First-principles data

Q: What does rev-vdW-DF2 give for the reaction CCCCC* → CCC* + C2* on Al/Cu-terminated η2-CuAl(001) (axes b < c < a) (remark: the barrier may be far too high, as the path may not begin at the reactant's lowest pose)?
A: The C···C distance in the TS, breaking bond is 2.11 angstrom, the rigid-slab imaginary frequency at the first-order saddle point, given as a positive number is 299 cm⁻¹, the net Bader charge of the adsorbate at the transition state is -3.94 e and the ZPVE correction to the forward barrier height is -0.07 eV.

Q: What does rev-vdW-DF2 give for the reaction cyclo[C(CH)CCCCH(O)]* → CHC(C)CH(O)CC* on Ir(100)?
A: The C···C distance in the TS, breaking bond is 2.23 angstrom, the rigid-slab imaginary frequency at the first-order saddle point, given as a positive number is 403 cm⁻¹, the net Bader charge of the adsorbate at the transition state is -1.38 e and the ZPVE correction to the forward barrier height is -0.07 eV.

Q: What does rev-vdW-DF2 give for breakdown of CF3C(O)CC(CF)O already adsorbed on rhodium (100) into CF3C(O)CCO* and CF*?
A: The C···C distance in the TS, breaking bond is 2.18 angstrom, the rigid-slab imaginary frequency at the first-order saddle point, given as a positive number is 390 cm⁻¹, the net Bader charge of the adsorbate at the transition state is -0.98 e and the ZPVE correction to the forward barrier height is -0.07 eV.

Q: What does rev-vdW-DF2 give for CH3C(C)NH* dissociation into CH3CNH* and C* on Pt(111)?
A: The C···C distance in the TS, breaking bond is 1.97 angstrom, the rigid-slab imaginary frequency at the first-order saddle point, given as a positive number is 417 cm⁻¹, the net Bader charge of the adsorbate at the transition state is -0.22 e and the ZPVE correction to the forward barrier height is -0.07 eV.